## lanthanum indium oxide (La2InO2) (I4/mmm)
r²SCAN results
DOS effective mass m_d* of the conduction band: 1.9 m0
effective density of states in the conduction band at 300 K: 6.6e+19 per cm³
CB1–CB2 separation within the CBM spin channel: 0.15 eV
effective mass of a hole (m*_h): 0.24 m0
density-of-states mass m_d* for holes: 0.69 m0
N_v at 300 K: 1.5e+19 per cm³

## magnesium vanadium oxide (Mg6VO8) (Fm-3m)
r²SCAN+U results
DOS effective mass m_d* of the conduction band: 2.4 m0
effective density of states in the conduction band at 300 K: 9.4e+19 per cm³
CB1–CB2 separation within the CBM spin channel: 0.07 eV
energy separation to the opposite-spin conduction band minimum: 0.70 eV
effective mass of a hole (m*_h): 5.3 m0
density-of-states mass m_d* for holes: 3.2 m0

## CsTl2ClF2 (P21/m)
r²SCAN+rVV10 results
DOS effective mass m_d* of the conduction band: 1.6 m0
effective density of states in the conduction band at 300 K: 5.3e+19 per cm³
energy distance from the lowest conduction band to the next: 0.28 eV
effective mass of a hole (m*_h): 2.1 m0
density-of-states mass m_d* for holes: 3.7 m0
N_v at 300 K: 1.8e+20 per cm³

## Na2NiSnF8 (Cmmm)
r²SCAN+U results
DOS effective mass m_d* of the conduction band: 0.80 m0
effective density of states in the conduction band at 300 K: 1.8e+19 per cm³
CB1–CB2 separation within the CBM spin channel: 0.44 eV
density-of-states mass m_d* for holes: 26 m0
N_v at 300 K: 3.3e+21 per cm³
splitting between the top valence band and the next same-spin band: 0.12 eV